ZrZn in Pm-3m | r2SCAN+rVV10 | modulus of rigidity (G) 54 GPa | Young modulus 141 GPa
Ti2P in #189 | r2SCAN | modulus of rigidity (G) 94 GPa | Young modulus 238 GPa